Simulation summary

We ran transition-state theory on HSE06-D3(BJ)//r2SCAN+rVV10 on the etch step (*O)2SiF2 + H2O(g) + H2O(g) → (*O)SiF2(OH) + *OH + H2O(g) (H2O breaking the Si-O back bond, with a second H2O as the proton's relay; once the site has reacted with 1 HF) on amorphous SiO₂ with a surface OH density of 4.1 nm⁻² (Si site with initial bond lengths Si-F 1.57, 1.58 Å and Si-O 1.60, 1.61 Å, breaking the 1.61 Å bond, 1.45 nm² cell) (remark: r2SCAN+rVV10 missed its lab check on barriers; one patch of a glass that a learned potential made; one site of one small amorphous model; the surface is metastable, as it has a lower form) and found that its log₁₀ of the surface reaction rate constant k (s⁻¹) from the adsorbed state at 25 °C is -4.6, its log₁₀ of the surface reaction rate constant k (s⁻¹) from the adsorbed state at 250 °C is 1.8 and its log₁₀ of the surface reaction rate constant k (s⁻¹) from the adsorbed state at 600 °C is 5.1. When the reaction SiH3CH3(g) → SiH3* + CH3* (dissociative adsorption) at the two atoms of one dimer (bare Si and bare Si) on hydrogen-passivated (2×1) reconstruction of the silicon (001) surface, outside the reaction site (cell cross-section 2.36 nm² parallel to the surface) is calculated with transition-state theory on HSE06-D3(BJ)//r2SCAN+rVV10 with a ωB97M-V cluster correction (remark: r2SCAN+rVV10 missed its lab check on barriers), the log10 k (s⁻¹) for barrier crossing from the adsorbed state, 800 °C is 6.2 and the log10 k (s⁻¹) for barrier crossing from the adsorbed state, 1000 °C is 7.2. When the reaction AlCl3(g) → AlCl2* + Cl* (dissociative adsorption; AlCl2 goes to the N atom and Cl to the Ga atom) at two top atoms that surface each other across a trough (bare Ga and bare N) on clean GaN(101̄0) surface (cell cross-section 1.32 nm² parallel to the surface) is calculated with transition-state theory on RPBE//r2SCAN+rVV10 (remark: r2SCAN+rVV10 missed its lab check on barriers), the log10 k (s⁻¹) for barrier crossing from the adsorbed state, 700 °C is 11.3, the log10 k (s⁻¹) for barrier crossing from the adsorbed state, 900 °C is 11.4 and the log10 k (s⁻¹) for barrier crossing from the adsorbed state, 1100 °C is 11.5. When the reaction Ge (adatom) + Si (top layer) → Ge (top layer) + Si (adatom) (an adatom's exchange into the top layer) on clean 2×1 surface of pseudomorphic Si₀.₅Ge₀.₅(001) with the Si in-plane lattice parameter (in-plane strain −2.0%) (cell cross-section 2.36 nm² parallel to the surface) is calculated with transition-state theory on r2SCAN+rVV10 (remark: not checked against measurements; one random arrangement of the alloy), the log10 k (k in s⁻¹) at 400 °C is 4.4, the log10 k (k in s⁻¹) at 600 °C is 6.3, the log10 k (k in s⁻¹) at 800 °C is 7.6 and the log10 k (k in s⁻¹) at 1000 °C is 8.5. We ran transition-state theory on HSE06-D3(BJ)//r2SCAN+rVV10 with a CCSD(T) cluster correction on the etch step (*N)2(*NH)SiF + HCl(g) + NH3(g) → (*N)2SiClF···*NH2 + NH3(g) (HCl adding across the Si-N back bond (to *NH), with NH3 as the proton's relay) on β-Si3N4(0001) with 6.0 NH2 and 6.0 NH per nm² (1.50 nm² cell) (remark: r2SCAN+rVV10 missed its lab check on barriers; a higher saddle may lie on the way; the saddle covers only a later part of the step) and found that its base-10 logarithm of the rate constant k (s⁻¹) for crossing the activation barrier from the initial state of the reaction path at 25 °C is -30.9, its base-10 logarithm of the rate constant k (s⁻¹) for crossing the activation barrier from the initial state of the reaction path at 250 °C is -12.3 and its base-10 logarithm of the rate constant k (s⁻¹) for crossing the activation barrier from the initial state of the reaction path at 600 °C is -2.3. We ran transition-state theory on r2SCAN+rVV10 on the reaction PH3(g) → PH2* + H* (dissociative adsorption) at the two atoms of one dimer (bare Si and bare Si) on clean Si(001)-(2×1) with one Sn atom in the nearest equivalent top-layer site not bonded to the reaction site (cell cross-section 2.36 nm² parallel to the surface) (remark: this method missed its lab check on barriers; the adsorbed state is at another site) and found that its log10 k (s⁻¹) for barrier crossing from the adsorbed state, 400 °C is 6.4, its log10 k (s⁻¹) for barrier crossing from the adsorbed state, 600 °C is 7.8, its log10 k (s⁻¹) for barrier crossing from the adsorbed state, 800 °C is 8.7 and its log10 k (s⁻¹) for barrier crossing from the adsorbed state, 1000 °C is 9.3. We ran transition-state theory on rev-vdW-DF2//r2SCAN+rVV10 on the reaction BH3(g) → BH2* + H* (dissociative adsorption) at the two atoms of one dimer (bare Si and bare Si) on clean Si(001)-(2×1) with one subsurface C atom just below the reaction site (cell cross-section 2.36 nm² parallel to the surface) (remark: r2SCAN+rVV10 missed its lab check on barriers) and found that its log10 k (s⁻¹) for barrier crossing from the adsorbed state, 400 °C is 11.4, its log10 k (s⁻¹) for barrier crossing from the adsorbed state, 600 °C is 11.7, its log10 k (s⁻¹) for barrier crossing from the adsorbed state, 800 °C is 11.9 and its log10 k (s⁻¹) for barrier crossing from the adsorbed state, 1000 °C is 12.1. We ran transition-state theory on rev-vdW-DF2//r2SCAN+rVV10 on the reaction O-AlMe(OiPr)* + H2O → O-Al(OH)(OiPr)* + CH4 (co-reactant's ligand exchange; following O-H* + AlMe2(OiPr) → O-AlMe(OiPr)* + CH4; the grafted Al is bonded to two O of the surface) on amorphous InGaZnO4 with 6.9 OH per nm² (1.16 nm² cell) (remark: r2SCAN+rVV10 missed its lab check on barriers; one patch of a glass that a learned potential made) and found that its log10 k (s⁻¹) for barrier crossing from the adsorbed state, 300 °C is 2.1 and its log10 k (s⁻¹) for barrier crossing from the adsorbed state, 400 °C is 3.6.